Simulation summary

According to r2SCAN, N on O's site next to N on O's site in rhombohedral LaAlO3 (R-3c) (charge +1, C1 symmetry, atom: the other of the defect's two N, with 1 N, 1 Al and 2 La as neighbours) has a largest principal self-force constant with all other atoms frozen of 29.2 eV/Å², an intermediate principal value of the onsite force-constant tensor Φ_ii (all other atoms clamped) of 18.2 eV/Å² and a smallest eigenvalue of the on-site force-constant matrix with all other atoms held fixed of 13.3 eV/Å².
At the r2SCAN level, Li_In in zinc-blende indium phosphide (F-43m) (charge -2, Td symmetry, atom: the defect's Li, with 4 P as neighbours) shows a largest principal self-force constant with all other atoms frozen of 3.73 eV/Å², an intermediate principal value of the onsite force-constant tensor Φ_ii (all other atoms clamped) of 3.72 eV/Å² and a smallest eigenvalue of the on-site force-constant matrix with all other atoms held fixed of 3.67 eV/Å².
According to r2SCAN, C on Ge's site next to In on Ge's site in diamond-cubic Ge (Fd-3m) (at the measured lattice, charge -1, C3v symmetry, atom: the defect's C, with 3 Ge and 1 In as neighbours) has a largest principal self-force constant with all other atoms frozen of 12.3 eV/Å², an intermediate principal value of the onsite force-constant tensor Φ_ii (all other atoms clamped) of 12.3 eV/Å² and a smallest eigenvalue of the on-site force-constant matrix with all other atoms held fixed of 11.1 eV/Å².